Crystal  Theory  d(C–H) at the transition state for the bond being cleaved [Å]  Magnitude of the imaginary vibrational wavenumber at the saddle point, slab kept rigid [cm⁻¹]  q_ads(TS), net Bader charge [e]  Zero-point vibrational energy correction to the forward reaction barrier [eV]
cyclo[CH₂CH₂CH₂CHCH](a) → cyclo[CH₂CH₂CHCHCH](a) + H(a) step on a NiAl(100) slab with Al termination  rev-vdW-DF2  1.86  474  -1.55  -0.16